First-principles data

| formula | case | theory | remark | result |
|---|---|---|---|---|
| bare (111)-oriented iridium surface | I atom (bonded to 3 Ir of the surface) of reacted HI (split into I (on Ir) and H (on Ir)), 0.98 nm⁻² coverage | PBEsol ΔSCF on r2SCAN+rVV10 geometries | its lab check passed, but had no case like this; other products may be lower | Fermi-referenced I 3d5/2 XPS binding energy calibrated to a single measured peak 619.99 eV |
| hydroxylated α-cristobalite SiO₂(101) (single silanols, 4.9 OH/nm²) | I atom (bonded to Zr; one of 4 alike) of intact adsorbed ZrI4, 0.61 nm⁻² coverage | PBEsol ΔSCF on r2SCAN+rVV10 geometries | its lab check passed, but had no case like this | I 3d5/2 core-electron binding energy (CEBE) from the adsorbate-free substrate's vacuum level on a scale anchored to one measured line 625.13 eV |
| bare (111)-oriented copper surface | I atom (bonded to 4 F, and to Cu of the surface) of intact adsorbed IF5, 1.14 nm⁻² coverage | PBEsol ΔSCF on r2SCAN+rVV10 geometries | its lab check passed, but had no case like this; partly dissociated, with a bond stretched by over 18% | Fermi-referenced I 3d5/2 XPS binding energy calibrated to a single measured peak 622.23 eV |
| β-Si₃N₄ (0001) facet functionalized with NH₂ at 6.0/nm² and NH at 6.0/nm² | I atom (no bond to the surface; accepting 3 H bonds from N) of reacted HI (split into I (with no bond to the surface) and H (on N)), 0.67 nm⁻² coverage | r2SCAN ΔSCF on r2SCAN+rVV10 geometries | its lab check passed, but had no case like this; other products may be lower | I 3d5/2 core-electron binding energy (CEBE) from the adsorbate-free substrate's vacuum level on a scale anchored to one measured line 621.79 eV |
| bare (110)-oriented molybdenum surface | I atom (bonded to C, and to 3 Mo of the surface) of intact adsorbed EtI, 0.89 nm⁻² coverage | PBEsol ΔSCF on r2SCAN+rVV10 geometries | its lab check passed, but had no case like this; at best metastable, as a reacted form is lower | Fermi-referenced I 3d5/2 XPS binding energy calibrated to a single measured peak 620.60 eV |
| Si-terminated bare CoSi₂(111) surface (outermost trilayer Si-Co-Si) | I atom (bonded to Si, and to Co of the surface) of intact adsorbed SiH2I2, 0.91 nm⁻² coverage | RPBE ΔSCF on r2SCAN+rVV10 geometries | its lab check passed, but had no case like this; at best metastable, as a reacted form is lower | Fermi-referenced I 3d5/2 XPS binding energy calibrated to a single measured peak 620.45 eV |
| chlorine-passivated Si(100)-2×1 surface with a single Cl on every dimer atom | I atom (in H2ISi; bonded to Si) of reacted SiH2I2 (split into ClH2ISi (with Cl from the slab, with no bond to the surface) and I (on Si)), 0.85 nm⁻² coverage | PBEsol ΔSCF on r2SCAN+rVV10 geometries | its lab check passed, but had no case like this; other products may be lower | I 3d5/2 core-electron binding energy (CEBE) from the adsorbate-free substrate's vacuum level on a scale anchored to one measured line 625.90 eV |
| pristine α-Al₂O₃(0001) | I atom (bonded to Si) of intact adsorbed SiH2I2, 0.73 nm⁻² coverage | r2SCAN ΔSCF on r2SCAN+rVV10 geometries | its lab check passed, but had no case like this; at best metastable, as a reacted form is lower | I 3d5/2 core-electron binding energy (CEBE) from the adsorbate-free substrate's vacuum level on a scale anchored to one measured line 625.27 eV |
| a-InGaZnO₄ (6.9 OH/nm²) | I atom (bonded to In of the surface; accepting 2 H bonds from O) of reacted SiH2I2 (split into SiH2 (on O), I (on Zn) and I (on In)), 0.86 nm⁻² coverage | HSE06 ΔSCF on r2SCAN+rVV10 geometries | its lab check passed, but had no case like this; one small patch, and a learned potential made the glass; the surface is metastable, as it has a lower form; other products may be lower | I 3d5/2 core-electron binding energy (CEBE) from the adsorbate-free substrate's vacuum level on a scale anchored to one measured line 624.54 eV |
| bare RuAl (110) substrate | I atom (bonded to Ti, and to Ru of the surface) of intact adsorbed TiI4, 1.00 nm⁻² coverage | PBEsol ΔSCF on r2SCAN+rVV10 geometries | its lab check passed, but had no case like this; partly dissociated, with a bond stretched by over 18%; at best metastable, as a reacted form is lower | Fermi-referenced I 3d5/2 XPS binding energy calibrated to a single measured peak 619.58 eV |
| bare (0001)-oriented cobalt surface | I atom (bonded to 3 Co of the surface) of reacted EtI (split into C2H5 (on Co) and I (on Co)), 1.19 nm⁻² coverage | RPBE ΔSCF on r2SCAN+rVV10 geometries | its lab check passed, but had no case like this; other products may be lower | Fermi-referenced I 3d5/2 XPS binding energy calibrated to a single measured peak 619.71 eV |
| Ru(0001), with a quarter layer of O in hcp hollows (2×2) | I atom (bonded to Hf, and to 3 Ru of the surface; one of 2 alike) of intact adsorbed HfI4, coverage 0.99 per nm² | r2SCAN ΔSCF on r2SCAN+rVV10 geometries | its lab check passed, but had no case like this; partly dissociated, with a bond stretched by over 18%; a bond of the surface opens | Fermi-referenced I 3d5/2 XPS binding energy calibrated to a single measured peak 620.01 eV |